First-principles data

- LaAg3Sn2 (No. 191): r2SCAN+rVV10 atomic volume 23.1 Å3/atom
- Mg5ZnN4 (No. 59): HSE calculated smallest direct gap 2.14 eV, volumetric mass density 3.33 g/cm3, E_hull (compound itself excluded from the hull) 101 meV/atom
- BaCu3O4 (No. 65): r2SCAN+U (remark: without LO-TO splitting) highest optical phonon frequency at Γ 612 cm⁻¹
- HfZr3N2 (20-21) (No. 164): r²SCAN work function Φ 3.86 eV